{"formula": "PdBa₂Si₃", "sg": "Fmmm", "xc": "r²SCAN", "λ at the reflectance dip [nm]": 520, "reflectivity at the dip [%]": 29}
{"formula": "Mg₂YGe", "sg": "P4/mmm", "xc": "r²SCAN", "volume-normalised absorption cross-section of a small spherical particle in water over 400–700 nm [μm²/μm³]": 15, "volume-normalised absorption cross-section of a small spherical particle in water over 700–1350 nm [μm²/μm³]": 6.7}
{"formula": "Sc2Mg2Pt3", "sg": "R-3m", "xc": "r²SCAN", "cell volume per atom [Å³/atom]": 18.5}
{"formula": "OsIn₂MnO₈", "sg": "Cmmm", "xc": "r²SCAN+U", "cell volume per atom [Å³/atom]": 11.9}